First-principles data

reaction Ru(C6H6)(tmm)(g) + 11 O3(g) → Ru(s) + C6H6(g) + 4 CO2(g) + 11 O2(g) + 3 H2O(g), tmm: trimethylenemethane by rev-vdW-DF2 (remark: this method missed its lab check, putting depositions too far uphill) -> electronic energy change of the reaction, ΔE -39.07 eV, Δ_rG at 200 °C, p_i = 1 bar for every gas -43.71 eV, Δ_rG at 300 °C, p_i = 1 bar for every gas -44.72 eV, Δ_rG at 400 °C, p_i = 1 bar for every gas -45.70 eV
reaction Rh(C2H4)2(acac)(g) + 9/2 CH3CH(CH3)OH(g) → Rh(s) + Hacac(g) + 9/2 CH3C(CH3)O(g) + 4 CH4(g), Hacac: acetylacetone (enol), acac: acetylacetonate by RPBE//rev-vdW-DF2 (remark: this method missed its lab check, putting depositions too far uphill) -> electronic energy change of the reaction, ΔE -2.51 eV, Δ_rG at 200 °C, p_i = 1 bar for every gas -6.14 eV, Δ_rG at 300 °C, p_i = 1 bar for every gas -6.78 eV, Δ_rG at 400 °C, p_i = 1 bar for every gas -7.43 eV
reaction Ir(acac)(CO)2(g) + 10 H2O(g) → Ir(s) + 7 CO2(g) + 27/2 H2(g), acac: acetylacetonate by RPBE//rev-vdW-DF2 (remark: this method missed its lab check, putting depositions too far uphill) -> electronic energy change of the reaction, ΔE 3.76 eV, Δ_rG at 200 °C, p_i = 1 bar for every gas -3.53 eV, Δ_rG at 300 °C, p_i = 1 bar for every gas -4.54 eV, Δ_rG at 400 °C, p_i = 1 bar for every gas -5.58 eV
reaction MoHCp(CO)3(g) + 1/12 (CH3)3CNH2(g) → Mo(s) + 5/3 CH2CHCCH(g) + 1/12 CH3CN(g) + 3/2 CO2(g) by rev-vdW-DF2 (remark: this method missed its lab check, putting depositions too far uphill) -> electronic energy change of the reaction, ΔE 3.17 eV, Δ_rG at 200 °C, p_i = 1 bar for every gas 1.42 eV, Δ_rG at 300 °C, p_i = 1 bar for every gas 1.07 eV, Δ_rG at 400 °C, p_i = 1 bar for every gas 0.72 eV